cyclo[CH(SiH2)CHCHCHCH](ads) → C5H5(ads) + SiH2(ads) over Co/Si-terminated CoSi (100); rev-vdW-DF2 (remark: this method missed its lab check); barrier height from the adsorbed reactant to the transition state: 0.83 eV
reaction Co(CH3C(CH2)CH3)Cl* → CoCl* + CH3C(CH2)CH3* on Al/Co-terminated CoAl(110); RPBE//rev-vdW-DF2 (remark: the saddle has no imaginary mode on a rigid slab; the program warned about an electronic state); barrier height from the adsorbed reactant to the transition state: 0.88 eV
the reaction Co(cyclo[C(CHCH3)CHCHCHCH])(EtCp)* → Co(EtCp)* + cyclo[C(CHCH3)CHCHCHCH]* on Co(0001); optB88-vdW//rev-vdW-DF2 (remark: the same calculation in rev-vdW-DF2 missed its lab check); barrier height from the adsorbed reactant to the transition state: 0.77 eV
the reaction Al(acac)(CH3)2* → Al(CH3)2* + acac* on Al-terminated RuAl(100), acac: acetylacetonate; RPBE//rev-vdW-DF2 (remark: DFT didn't follow the whole path); barrier height from the adsorbed reactant to the transition state: 1.64 eV; ETS − E(gas-phase reactant): 0.81 eV
surface reaction CH3(ads) → CH2(ads) + H(ads) on ScSi(010) with mixed Sc/Si termination (c < a < b); RPBE//rev-vdW-DF2 (remark: the program warned about an electronic state); barrier height from the adsorbed reactant to the transition state: 1.70 eV
the reaction HCOOH* → HCOO* + H* on Mo(110) precovered with 1.7 PhEt per nm², 1.75 nm² cell, PhEt: ethylbenzene; r²SCAN+rVV10//rev-vdW-DF2 (remark: the same calculation in rev-vdW-DF2 missed its lab check on clean surfaces' barriers; the search may have missed a lower arrangement of the layer); barrier height from the adsorbed reactant to the transition state: 0.55 eV; activation barrier for the back reaction starting from separately adsorbed products: 1.89 eV
dissociation of adsorbed SiBr2N(CH3)2 to adsorbed N(CH3)2 and SiBr2 on Si-terminated TiSi(210) (lattice constants b < c < a); rev-vdW-DF2 (remark: this method missed its lab check); barrier height from the adsorbed reactant to the transition state: 0.76 eV
reaction Ti(HN(CH3)2)(NH2)(Cp)* → Ti(NH2)(Cp)* + HN(CH3)2* on N/Ti-terminated TiN(100); rev-vdW-DF2 (remark: this method missed its lab check); barrier height from the adsorbed reactant to the transition state: 0.24 eV
the reaction CH3O* → CH3* + O* on W(110); rev-vdW-DF2 (remark: this method missed its lab check); barrier height from the adsorbed reactant to the transition state: 1.12 eV
COOH(a) → CO2(a) + H(a) on the Cu(111) facet; r²SCAN+rVV10//rev-vdW-DF2 (remark: the same calculation in rev-vdW-DF2 missed its lab check); barrier height from the adsorbed reactant to the transition state: 1.32 eV
C2H4(ads) → 2 CH2(ads) on TaSi2(10-12) with Si termination; optB88-vdW//rev-vdW-DF2 (remark: the same calculation in rev-vdW-DF2 missed its lab check; the surface itself rearranges); barrier height from the adsorbed reactant to the transition state: 0.94 eV; ETS − E(gas-phase reactant): -0.06 eV
reaction Cu(acac)2* → Cu(CH3C(O)CHC(CH2)O)(acac)* + H* on Al-terminated θ-CuAl2(001) precovered with 5.5 CH3 per nm², 1.83 nm² cell, acac: acetylacetonate; optB88-vdW//rev-vdW-DF2 (remark: the same calculation in rev-vdW-DF2 missed its lab check on clean surfaces' barriers; a bond is so stretched that an adsorbate may be little more than its pieces; the layer rearranges into a higher form than its reference, and a lower one may exist; the surface itself rearranges); barrier height from the adsorbed reactant to the transition state: 1.01 eV
the reaction MoBr2* → MoBr* + Br* on Mo/N-terminated β-Mo2N(001); rev-vdW-DF2 (remark: this method missed its lab check); barrier height from the adsorbed reactant to the transition state: 0.38 eV
the reaction H2O* → OH* + H* on Si-terminated C49-TiSi2(021) (axes a < c < b); r²SCAN+rVV10//rev-vdW-DF2 (remark: the same calculation in rev-vdW-DF2 missed its lab check; the surface itself rearranges); barrier height from the adsorbed reactant to the transition state: 0.15 eV; ETS − E(gas-phase reactant): -0.31 eV
surface reaction CH2CHCCH_ads → CH2CHCC_ads + H_ads on RhAl(110), Al/Rh termination; rev-vdW-DF2 (remark: this method missed its lab check); barrier height from the adsorbed reactant to the transition state: 1.21 eV; ETS − E(gas-phase reactant): -1.16 eV
CH3Cl(a) → CH3(a) + Cl(a) on the Rh(111) facet; optB88-vdW//rev-vdW-DF2 (remark: the same calculation in rev-vdW-DF2 missed its lab check); barrier height from the adsorbed reactant to the transition state: 0.83 eV; ETS − E(gas-phase reactant): 0.19 eV
SiH3CH2CHCH2* dissociation to SiH2CH2CHCH2* + H* on Si-terminated IrSi(011) (cell axes ordered b < a < c); rev-vdW-DF2 (remark: this method missed its lab check; a pose with a barely broken bond is lower; it probably has a faster way to split); barrier height from the adsorbed reactant to the transition state: 0.26 eV
bond cleavage in adsorbed CH3CH2CH3 yielding CH3CH2CH2* + H* on the Mo/Si termination of tetragonal MoSi2(110); r²SCAN+rVV10//rev-vdW-DF2 (remark: the same calculation in rev-vdW-DF2 missed its lab check); barrier height from the adsorbed reactant to the transition state: 1.09 eV; ETS − E(gas-phase reactant): 0.57 eV
surface reaction CH2NH2_ads → CH2NH_ads + H_ads on HfN(100), Hf/N termination; optB88-vdW//rev-vdW-DF2 (remark: the same calculation in rev-vdW-DF2 missed its lab check; the program warned about an electronic state; the barrier may be too low, as DFT didn't follow the whole path); barrier height from the adsorbed reactant to the transition state: 1.23 eV
the reaction iPr-dad* → 2 CH3CH(CH3)NCH* on Si-terminated CoSi2(111), iPr-dad: 1,4-diisopropyl-1,4-diazabutadiene; rev-vdW-DF2 (remark: this method missed its lab check); barrier height from the adsorbed reactant to the transition state: 0.94 eV; ETS − E(gas-phase reactant): -1.60 eV
surface reaction Al(CH2CHCH2)Cl_ads → Al(CH2CHCH2)_ads + Cl_ads on NiAl(110), Al/Ni termination; r²SCAN+rVV10//rev-vdW-DF2 (remark: the same calculation in rev-vdW-DF2 missed its lab check); barrier height from the adsorbed reactant to the transition state: 0.62 eV
*CH2CHCH2 → *CH2CHCH + *H on NiSi2(111) (Si-terminated); optB88-vdW//rev-vdW-DF2 (remark: the same calculation in rev-vdW-DF2 missed its lab check); barrier height from the adsorbed reactant to the transition state: 1.61 eV
dissociation of adsorbed CH2NH2 into adsorbed CH2NH and an adsorbed H atom on Al-terminated γ-TiAl(110); RPBE//rev-vdW-DF2; barrier height from the adsorbed reactant to the transition state: 1.26 eV
*SiBrCl2 → *SiBrCl + *Cl on Mo3Si(110) (Si-terminated); r²SCAN+rVV10//rev-vdW-DF2 (remark: the same calculation in rev-vdW-DF2 missed its lab check); barrier height from the adsorbed reactant to the transition state: 0.41 eV